Computed values

[r2SCANh] Na2ZnSnS4 (I-42m): calculated smallest valence-to-conduction band gap at the same k-point = 2.598 eV, 50th-percentile optical transition energy = 7.296 eV [experiment: Na2ZnSnS4 (tetragonal, I-4): band gap = 3.1 eV]